DFT results

MoP (space group P3m1), Fe-on-Mo substitution, 1 in every 18 substituted; LDA (remark: doubtful: it includes the strain energy of another functional's geometry); substitution energy: 1.21 eV
YFe2Ga2C (space group P4/mmm), Zr-on-Y substitution, 1 in every 4 substituted; PET-OMAD-S (machine-learned potential); substitution energy: 0.50 eV
γ′-TaCo3, Be-on-Co substitution, 1 in every 24 substituted; PBEsol; substitution energy: 0.19 eV
CaSc2O4 (space group Cmcm), Y-on-Ca substitution, 1 in every 6 substituted; r2SCAN+rVV10; substitution energy: -0.39 eV
LaRhAgGa2 (space group Cmme), Au-on-Ag substitution, 1 in every 6 substituted; AM05 (remark: doubtful: it includes the strain energy of another functional's geometry); substitution energy: -0.81 eV
ordered HgS0.5Se0.5 (space group I-42d), Bi-on-Se substitution, 1 in every 10 substituted; MACE-MPA-0+D3(BJ) (machine-learned potential); substitution energy: 1.24 eV
Ba2CuO3 (space group Immm), Ce-on-Ba substitution, 1 in every 10 substituted; PBEsol; substitution energy: -2.12 eV
HfMoN2 (space group P312), In-on-Mo substitution (site 3 of 3), 1 in every 9 substituted; PET-MAD-S 1.6 (machine-learned potential); substitution energy: 2.81 eV
Pd2Te2SeS, Br-on-Se substitution in a sheet, 1 in every 4 substituted; optPBE-vdW (remark: doubtful: it includes the strain energy of another functional's geometry); substitution energy: -0.23 eV
CaHf3Pd12 (space group P4/mmm), Zr-on-Hf substitution (site 1 of 2), 1 in every 6 substituted; PET-OMat-S (machine-learned potential); substitution energy: 0.21 eV
Ca2MgSe3 (space group Immm), S-on-Se substitution (site 2 of 2), 1 in every 15 substituted; LDA (remark: doubtful: it includes the strain energy of another functional's geometry); substitution energy: -0.45 eV
Ti4N (space group Cmmm), As-on-N substitution, 1 in every 6 substituted; r2SCAN; substitution energy: 4.46 eV
fergusonite LuNbO4 (space group C2/c), Ag substituting for Nb, 1 in 4; N12; substitution energy: 12.79 eV
orthorhombic PtSi (space group Pnma), Fe substituting for Pt, 1 in 16; WC (remark: doubtful: it includes the strain energy of another functional's geometry); substitution energy: 0.23 eV
α-Li2O, Sc-on-Li substitution, 1 in every 32 substituted; PBEsol; substitution energy: 3.90 eV
MnTiVSe4 (space group P1), Ru-on-Ti substitution, 1 in every 4 substituted; PBEsol; substitution energy: 2.31 eV